r2SCAN+rVV10 predicts that the reaction Sn-O + NH3 → Sn-NH2 + H-O of one molecule with one Sn-O bond in SnO2 in non-crystalline form (unreacted host alone, one representative scissile bond (2.07 Å), target Sn centre bound to 5 O, leaving-group O bound to 3 Sn at 113° and 128° to the scissile bond) (remark: a learned potential made the glass) has a Bader atomic charge Q of the attacked tin centre of 2.54 e and a Bader charge of the leaving oxygen of -1.28 e.